First-principles data

When substitutional Zr on the Si site (Zr(Si)) in 4H-silicon carbide (space group P6_3mc, hexagonal) (4H, Si(k) site, neutral charge state, defect concentration 1×10²⁰ cm⁻³) is calculated with PBEsol (partly with r2SCAN force constants) + T-matrix and Boltzmann transport (remark: the same calculation in r2SCAN missed its lab check; from a small supercell, whose images affect the defect strongly), the mean phonon-defect scattering rate from the force-constant change alone (2 THz) is 0.43 ns⁻¹, the mean phonon-defect scattering rate from the force-constant change alone (3 THz) is 2.6 ns⁻¹, the mean phonon-defect scattering rate from the force-constant change alone (4 THz) is 11 ns⁻¹, the mean phonon-defect scattering rate from the force-constant change alone (6 THz) is 170 ns⁻¹, the mean phonon-defect scattering rate from the force-constant change alone (8 THz) is 110 ns⁻¹ and the mean phonon-defect scattering rate from the force-constant change alone (12 THz) is 35 ns⁻¹.